| formula | case | method | maximum local spin moment [μ_B] |
|---|---|---|---|
| TiCrBr6 | sheet | LDA | 3.383 |